Computed values

A neutral aluminum-site vacancy (V_Al) in La2Rh4AlGe3 [P-4m2, tetragonal] (40-atom supercell) was studied in PBEsol, where its density of states within about 0.4 eV of the Fermi level equals 0.627 states/eV per atom.
Within r²SCAN, Ti15AgC16 [Im-3m, cubic] is found to have a density of states within about 0.4 eV of the Fermi level of 0.183 states/eV per atom.
A neutral calcium-site vacancy (V_Ca) (11-fold site) in Ca9In4N [P-1, triclinic] (28-atom supercell) was studied in PBEsol, where its density of states within about 0.4 eV of the Fermi level equals 0.640 states/eV per atom.
BaPd2Zn2 [Fmmm, orthorhombic] was studied in r²SCAN, where its density of states within about 0.4 eV of the Fermi level equals 0.353 states/eV per atom, its Poisson's ratio (Hill average) equals 0.353, its longitudinal speed of sound in a polycrystal equals 3.411 km/s, its transverse speed of sound in a polycrystal equals 1.624 km/s and its elastic Debye temperature equals 197.4 K.